DFT results

Crystal & System & Method & Remark & Interaction energy at a separation of 0.35 Å [eV] & Interaction energy at a separation of 0.4 Å [eV] & Interaction energy at a separation of 0.45 Å [eV] & Interaction energy at a separation of 0.5 Å [eV] & Interaction energy at a separation of 0.6 Å [eV] & Interaction energy at a separation of 0.7 Å [eV] \\
\hline
single gas-phase pair of neutral Li and Nb atoms & lowest electronic state found, relative to the separate atoms & scalar-relativistic CCSD(T) & not checked against measurements & 780.8 & 559.5 & 406.4 & 300.3 & 172.8 & 105.8 \\